## BiGaSr [Pnma, no. 62]
r2SCAN+rVV10 results
smallest gallium–gallium separation d_min: 2.67 Å
shortest Ga–Bi distance: 2.87 Å
shortest Sr–Bi distance: 3.33 Å

## BaCa3Sr8 [P-31m, no. 162]
r2SCAN results
shortest Sr–Ca distance: 4.12 Å
shortest Ba–Sr distance: 4.25 Å

## Ge2I6Pb [R-3m, no. 166]
r2SCAN+rVV10 results
shortest Ge–I distance: 3.02 Å
shortest Pb–I distance: 3.21 Å

## Ba2FeS3 [Pnma, no. 62]
r2SCAN+rVV10 results
shortest Fe–S distance: 2.33 Å
shortest Ba–S distance: 3.08 Å

## Br2Cl2K6O [C2/m, no. 12]
r2SCAN+rVV10 results
shortest K–O distance: 2.57 Å
shortest K–Cl distance: 3.05 Å
shortest K–Br distance: 3.26 Å

## CrMo4V5 [P4/mmm, no. 123]
r2SCAN results
shortest V–Cr distance: 2.60 Å
shortest V–Mo distance: 2.64 Å

## Ce2Cu9Mn3P7 [P-6, no. 174]
r2SCAN results
shortest Cu–P distance: 2.31 Å
shortest Mn–P distance: 2.46 Å
shortest Ce–P distance: 2.96 Å

## MoTe8W3 [P-6m2, no. 187]
r2SCAN+rVV10 results
shortest Mo–Te distance: 2.72 Å
shortest W–Te distance: 2.72 Å

## C14H12Br4Hg2N4 [P-1]
r2SCAN+rVV10 results
shortest C–H distance: 1.08 Å
smallest nitrogen–nitrogen separation d_min: 1.31 Å
shortest C–N distance: 1.33 Å
smallest carbon–carbon separation d_min: 1.39 Å
shortest Hg–Br distance: 2.49 Å

## Ti3Pd2Pt [P4/mmm]
r2SCAN results
shortest Ti–Pd distance: 2.77 Å
shortest Ti–Pt distance: 2.77 Å

## HfIn2Li2Pt2Ti [P-4m2, no. 115]
r2SCAN results
shortest Li–In distance: 2.72 Å
shortest Li–Ti distance: 2.72 Å
shortest Pt–In distance: 2.76 Å
shortest Ti–Pt distance: 2.76 Å
shortest Hf–Pt distance: 2.79 Å

## Br5CaCs2Cu [Cmc21, no. 36]
r2SCAN+rVV10 results
shortest Cu–Br distance: 2.39 Å
shortest Ca–Br distance: 2.83 Å
shortest Cs–Br distance: 3.45 Å

## AlSb3Sr3 [Pnma, no. 62]
r2SCAN+rVV10 results
shortest Al–Sb distance: 2.72 Å
shortest Sr–Sb distance: 3.23 Å

## B2EuK3O6 [Pnnm, no. 58]
r2SCAN results
shortest B–O distance: 1.38 Å
shortest Eu–O distance: 2.31 Å
shortest K–O distance: 2.74 Å

## Ba2GaGeP [P21/m]
r2SCAN+rVV10 results
shortest Ga–P distance: 2.29 Å
shortest Ga–Ge distance: 2.55 Å
shortest Ba–P distance: 3.07 Å

## O4PuU [R-3m, no. 166]
r2SCAN+U results
shortest U–O distance: 2.34 Å
shortest Pu–O distance: 2.35 Å

## PdYb3 [Pnma, no. 62]
r2SCAN results
shortest Yb–Pd distance: 2.85 Å

## Pt12Rh3Zn [P4/mmm, no. 123]
r2SCAN results
smallest platinum–platinum separation d_min: 2.75 Å
shortest Pt–Zn distance: 2.75 Å
shortest Rh–Pt distance: 2.75 Å

## La2NiRh [P21/m, no. 11]
r2SCAN results
shortest Ni–Rh distance: 2.79 Å
shortest La–Rh distance: 2.91 Å

## Ca2RhSi2 [C2/m, no. 12]
r2SCAN results
shortest Rh–Si distance: 2.37 Å
smallest silicon–silicon separation d_min: 2.46 Å
shortest Ca–Si distance: 2.95 Å

## LaPt2ScZn [I-4m2, no. 119]
r2SCAN results
shortest Pt–Zn distance: 2.68 Å
shortest Sc–Pt distance: 2.68 Å
shortest La–Pt distance: 3.21 Å

## Fr2NaCaF6 [Fm-3m]
r2SCAN results
shortest Ca–F distance: 2.24 Å
shortest Na–F distance: 2.30 Å
shortest Fr–F distance: 3.21 Å

## Cs3LaS6Y2 [C2/m, no. 12]
r2SCAN+rVV10 results
shortest Y–S distance: 2.78 Å
shortest La–S distance: 2.89 Å
shortest Cs–S distance: 3.42 Å

## KN6Rb [I422, no. 97]
r2SCAN results
smallest nitrogen–nitrogen separation d_min: 1.18 Å
shortest K–N distance: 3.03 Å
shortest Rb–N distance: 3.03 Å

## Ca5Sr6 [Immm, no. 71]
r2SCAN results
shortest Sr–Ca distance: 3.84 Å
smallest calcium–calcium separation d_min: 3.88 Å

## Rb3LiSc2Cl9 [P-3m1]
r2SCAN+rVV10 results
shortest Sc–Cl distance: 2.48 Å
shortest Li–Cl distance: 2.53 Å
shortest Rb–Cl distance: 3.50 Å

## MnSi3Ti2 [P63/mmc, no. 194]
r2SCAN results
shortest Mn–Si distance: 2.37 Å
shortest Ti–Si distance: 2.75 Å

## AgBr6K2Mo [R-3m, no. 166]
r2SCAN+U+rVV10 results
shortest Mo–Br distance: 2.61 Å
shortest Ag–Br distance: 2.78 Å
shortest K–Br distance: 3.51 Å

## O8RaSrY4 [Pmc21, no. 26]
r2SCAN results
shortest Y–O distance: 2.21 Å
shortest Sr–O distance: 2.62 Å
shortest Ra–O distance: 2.76 Å

## CaHfS6Sc2 [R3, no. 146]
r2SCAN results
shortest Hf–S distance: 2.53 Å
shortest Sc–S distance: 2.53 Å
shortest Ca–S distance: 2.74 Å

## YCuMgSe3 [Cmcm]
r2SCAN results
shortest Cu–Se distance: 2.42 Å
shortest Y–Se distance: 2.83 Å
shortest Mg–Se distance: 2.85 Å

## CuNiPtS4 [Imma, no. 74]
r2SCAN results
shortest Cu–S distance: 2.27 Å
shortest Ni–S distance: 2.31 Å
shortest Pt–S distance: 2.38 Å